A Rh_Ge^0 center in Sr2RuRhGe2 (space group P-4m2) (periodic cell with 24 atoms) was studied in HSE06, where its electronic density of states near the Fermi level (within about 0.4 eV) equals 0.350 states/eV per atom.
Within PBEsol, a Br_Te center in Cd5S3Te2 (space group Cm) (1-in-6 replacement) is found to have a substitution energy of 0.04 eV.
A neutral Zr vacancy (next to 4 Si and 3 Zn) in Zr2ZnSi (space group Amm2) (28-atom cell) was studied in r2SCAN+rVV10, where its electronic density of states near the Fermi level (within about 0.4 eV) equals 0.652 states/eV per atom.
AgSbH4F2 (space group I4/mmm) was studied in HSE06 (remark: doubtful: it includes the strain energy of another functional's geometry), where its heat of formation equals -0.41 eV per atom.
Within r2SCAN, a V_Np^0 center (site 1 of 2) in NpPt3 (space group P6_3/mmc) (periodic cell with 32 atoms) is found to have an electronic density of states near the Fermi level (within about 0.4 eV) of 0.696 states/eV per atom, a spin polarization near EF of 39.25 %, a net magnetic moment of the simulation cell (spin only) of 20.87 Bohr magnetons and a largest single-site spin moment (m_max) of 3.068 Bohr magnetons.
GaPOS3 (space group P1) was studied in MACE-MPA-0 (machine-learned potential), where its heat of formation equals -0.82 eV per atom.
A sheet of InSbS (space group C2/m) (2 layers) was studied in r2SCAN+D3(BJ), where its electron effective mass equals 0.23 mₑ.
Within LDA, Pt2NiPdAu2Ga2 (space group P4mm) (remark: doubtful: it includes the strain energy of another functional's geometry) is found to have a ΔE_mix vs. P4mm PtPdAuGa and P4mm PtNiAuGa of 17.55 meV per atom.
Within MGGAC, the (110) surface of Heusler HfPd2Al (space group Fm-3m) (6.7 Å film) is found to have a work function of 4.08 eV.
the (010) ZnBi2O4 surface (space group C2/m) (t_film = 6.8 Å) was studied in PBEsol, where its ionization potential equals 5.49 eV.
Within SOGGA, a Rh_Ir center (next to 12 Ir) in Ir3Cu (space group P4/mmm) (x_Rh = 16.7%) is found to have an electronic density of states near the Fermi level (within about 0.4 eV) of 0.891 states/eV per atom.
the (100) LaNiCuAl2 surface (space group P4/nmm) (t_film = 6.3 Å) was studied in HSE06, where its electronic density of states near the Fermi level (within about 0.2 eV) equals 0.627 states/eV per atom.
An O_F center (2-fold site) in YCoF5 (space group C2/c) (1-in-20 replacement) was studied in r2SCAN+rVV10, where its calculated largest gap near EF equals 0.990 eV and its calculated occupied-unoccupied gap equals 0.542 eV.
Within WC, MgPt2AlGa (space group Fmm2) is found to have an electronic density of states near the Fermi level (within about 0.4 eV) of 0.378 states/eV per atom.
A La_Sr center in Sr2IrPt3Ge4 (space group C222) (1-in-6 replacement) was studied in rMS-RPBEl, where its electronic density of states near the Fermi level (within about 0.4 eV) equals 0.453 states/eV per atom.
Within MACE-MPA-0 (machine-learned potential), the (100) MnFeAl2 surface (space group I-4m2) (t_film = 7.2 Å) is found to have an E_surf of 1.90 J/m^2.